Computed values

Calculations on tetragonal Ca1 Pt3 Sc2 (P4/mmm) (-3% uniaxial strain along [001]) with DFT (r2SCAN) yield a density of states within about 0.2 eV of the Fermi level of 0.526 states/eV per atom, an energy relative to the unstrained cell of 6.013 meV/atom and a uniaxial stress, positive in tension of -3.678 GPa.
Calculations on CrRuFeGa (F-43m) with LAK yield a density of states within about 0.2 eV of the Fermi level of 0.928 states/eV per atom, a mean Fermi velocity of 2.399 10⁵ m/s, a spin polarisation near the Fermi level of -15.59 % and a largest spin moment on one atom of 2.893 μB.
With MS1, we obtain for tetragonal As1 Bi1 Y2 (P4/mmm) a density of states within about 0.2 eV of the Fermi level of 0.097 states/eV per atom.
Calculations on trigonal Be1 Hg2 Te3 (P-3m1) with HISS yield a density of states within about 0.2 eV of the Fermi level of 0.433 states/eV per atom.
Calculations on cubic BaNbO3 (at 12 GPa) with vdW-DF-cx yield a density of states within about 0.2 eV of the Fermi level of 0.227 states/eV per atom.
With DFT (PBEsol), we obtain for beta-Cr2N (P-31m) a density of states within about 0.2 eV of the Fermi level of 1.013 states/eV per atom, a shear modulus (Hill average) of 157.2 GPa, a Young's modulus (Hill average) of 404.4 GPa, an elastic constant C11 of 521.3 GPa, an elastic constant C12 of 172.8 GPa and an elastic constant C13 of 251.6 GPa. Measurements on it find a Young's modulus of 313.8 GPa (hexagonal).
With DFT (PBEsol), we obtain for hexagonal Pd1 Se2 Ti6 (P-62m) a density of states within about 0.2 eV of the Fermi level of 0.597 states/eV per atom, a shear modulus (Hill average) of 68.53 GPa, a Young's modulus (Hill average) of 177.7 GPa, an elastic constant C11 of 242.4 GPa, an elastic constant C12 of 108.3 GPa and an elastic constant C13 of 99.78 GPa.
Calculations on ScGaSi2 (P-3m1) with N12 yield a density of states within about 0.2 eV of the Fermi level of 0.296 states/eV per atom.